Calculated properties

When monoclinic TiSn$_2$As$_4$ [C2/m, no. 12] is calculated with r²SCAN+rVV10, the net spin moment is 0.00 μB per atom.

We ran r²SCAN+rVV10 on monoclinic YSnVS$_5$ [P2$_1$, no. 4] and found that its D$_{calc}$ is 3.94 g/cc, its energy relative to competing phases is 94 meV atom⁻¹ and its cohesive energy is 4.77 eV atom⁻¹.